Formula & Space group & System & Method & Remark & Result \\
\hline
Zr$_2$Pb & #194 & - & DFT-r2SCAN & - & density 9.43 g/cm³; energy above competing phases 32 meV/atom; cohesive energy 5.03 eV/atom; states at Fermi level 0.33 per eV per atom \\
Rb$_2$Ba$_4$Ti$_2$O$_9$ & #87 & O self-interstitial & DFT-r2SCAN & - & binding energy of one added O atom 0.06 eV; volume that one added O atom takes up 9.6 Å³; change of the cell's net moment with one O atom added 0.00 μB \\
CeNiSb & #194 & - & DFT-r2SCAN & - & magnetic moment 0.35 μB per atom \\
ScRhZrRuTe$_2$ & #11 & - & DFT-r2SCAN & - & volume 19.0 Å³ per atom \\
Li$_3$Mg$_{12}$FeO$_{16}$ & #229 & - & r2SCAN+U & the magnetic order is undecided & largest atomic moment 2.85 μB; magnetisation 0.12 T; lead of parallel spins over the best other order 0.0 meV per magnetic atom \\
CsK$_3$ & #194 & - & DFT-r2SCAN & - & density 1.18 g/cm³; energy above competing phases 9 meV/atom; cohesive energy 0.80 eV/atom; states at Fermi level 0.74 per eV per atom \\
K$_4$AgBiTe & #160 & - & r2SCAN+rVV10 & - & density 3.35 g/cm³; energy above competing phases 99 meV/atom; cohesive energy 2.35 eV/atom \\
Na3SbO & Cm & interstitial H & r2SCAN+rVV10, against HSE06's band edges & - & defect's donor level, below the conduction-band bottom 0.86 eV; defect's acceptor level, above the valence-band top 0.45 eV; defect's deepest level, from the nearer band edge 0.45 eV; formation energy of interstitial H⁺ at the valence-band top 0.69 eV \\